Simulation summary

DFT-r2SCAN run on Hf5Si3 (P63/mcm), Sb substituting for Hf (15-fold site), 1 out of 20 finished: substitutional energy = 3.15 eV
r²SCAN+rVV10 run on ilmenite-type ZnTiO3, Ni substituting for Zn, 1 out of 8 finished: total magnetic moment per cell = 2 μ_B, maximum site-projected spin moment = 1.666 μ_B
DFT-PBEsol run on BaMg2InGa (I4mm) finished: DOS within ~0.4 eV of E_F = 0.525 states/eV per atom
PET-OMAD-S (machine-learned potential) run on HfNbAu (P4/nmm), neutral antisite Hf on the Nb sublattice, relative to the pure elements, supercell of 24 atoms finished: formation energy E_f = 0.15 eV
HSE06+D3(BJ) run on GeBiTe3 (P-31m) finished: electron effective mass = 0.14 mₑ
vdW-DF-cx run on Pb3Sn3SSe5 (P3m1), neutral Sn vacancy defect (site 2 of 3), 36 atoms per supercell finished: calculated largest energy gap near the Fermi level = 0.282 eV, calculated energy gap between occupied and unoccupied states = 0.000 eV
r²SCAN+SOC run on BaSrAgSb (F-43m), Bi substituting for Sb, 1 out of 8 finished: substitutional energy = 0.34 eV
DFT-HSE06 run on Sc2VAsO8 (I-4m2) finished: calculated VBM–CBM gap = 4.88 eV
HISS run on CaRuFeSi2 (I-4m2), neutral Ru vacancy defect, 25 atoms per supercell finished: spin polarisation near the Fermi level = 18.81 %, total magnetic moment per cell = 13.05 μ_B, maximum site-projected spin moment = 2.859 μ_B
r²SCAN+D3(BJ)-ATM run on (100) CaGa4 surface (I4/mmm), slab thickness = 13.0 Å (remark: doubtful: it includes the strain energy of another functional's geometry) finished: E_surf = 0.86 J m⁻²
DFT-HSE06 run on Rh3PtAl4 (P4/mmm), neutral Pt vacancy defect, relative to the pure elements, supercell of 32 atoms (remark: doubtful: it includes the strain energy of another functional's geometry) finished: formation energy E_f = 1.88 eV
DFT (LDA) run on post-titanite CaGe2O5, Bi substituting for Ca, 1 out of 4 (remark: doubtful: it includes the strain energy of another functional's geometry) finished: substitutional energy = 6.29 eV
DFT-PBEsol run on Sr2Cu2HfSe5 (C2/m) finished: arithmetic mean of the Voigt and Reuss shear moduli = 27.29 GPa, Hill-averaged Young's modulus = 69.95 GPa, polycrystalline Poisson's ratio ν (Hill average) = 0.281, polycrystalline longitudinal elastic wave velocity v_l = 3.717 km/s, v_t (polycrystal) = 2.050 km/s, Debye temperature Θ_D from the average sound velocity = 241.3 K
DFT-HSE06 run on La4Pt3Zn (Pmm2), neutral Pt vacancy defect (site 1 of 3), relative to the pure elements, supercell of 32 atoms (remark: doubtful: it includes the strain energy of another functional's geometry) finished: formation energy E_f = 2.45 eV
DFT-r2SCAN run on (100) CaCo2Sn2 surface (I4/mmm), slab thickness = 6.3 Å finished: workfunction = 3.78 eV
DFT-HSE06 run on (001) AgNO3 surface (P21212), slab thickness = 15.3 Å finished: E_surf = 0.17 J m⁻²